Calculated properties

In₃Al₂AsSb₄ (space group R3m)
functional: DFT (r2SCAN)
E_f: -0.28 eV atom⁻¹

ordered Mg₀.₈Zn₀.₂Se (space group R3m)
functional: PBEsol+U
cell volume per atom: 25.4 A^3/atom